With r2SCAN ΔSCF on r2SCAN+rVV10 geometries, we obtain for a C atom (bonded to H and 2 C; one of 5 alike) of intact adsorbed aniline on dehydrated amorphous SiO2 with strained, exposed Si sites and 1.4 free OH/nm² (adsorbed at a surface density of 0.69 × 10¹⁴ per cm²) (remark: its lab check passed, but had no case like this; one small patch, and a learned potential made the glass; the surface is metastable, as it has a lower form) a C 1s BE (vs. E_vac of the adsorbate-free surface, one-point calibration to experiment) of 290.68 eV.